Q: What does r²SCAN give for calcium cobalt carbide (CaCoC) (P-1)?
A: The absolute value of eQV_zz/h at the cobalt nucleus is 66.0 MHz, the frequency of the uppermost Co NQR line is 14.1 MHz, the electric field gradient V_zz at C is -3.20 ×10²¹ V/m² and the EFG asymmetry parameter η at the C site is 0.76.

Q: What does r²SCAN give for Ac1 Fe1 H1 P1 (P4/nmm)?
A: The volume is 17.4 Å^3/atom.

Q: What does r2SCAN+rVV10 give for K2NaAlSb2 (Ibam)?
A: The bulk modulus divided by modulus of rigidity is 1.72, the longitudinal elastic wave velocity (v_l) is 3.50 km/s, the sound velocity v_T (shear mode) is 2.01 km/s, the average sound velocity is 2.23 km/s, the Debye temperature (Θ_D) is 209 K and the minimum lattice thermal conductivity is 0.42 W m-1 K-1.

Q: What does r²SCAN give for Rh2Pd3Pt3 intermetallic (Immm)?
A: The rhodium site moment is 1.17 μB.